PBE+D3(BJ) run on zinc-blende SZn (remark: doubtful: it includes the strain energy of another functional's geometry) finished: relative energy E_rel vs. the P63mc (form 1) polymorph = -1.15 meV atom⁻¹